Computed values

crystal  case  functional  average in-plane Young's modulus of the sheet [N/m]
WVTe4  sheet  PET-OMat-S (machine-learned potential)  65.15
Sb2S3  sheet  PET-OMat-S (machine-learned potential)  54.73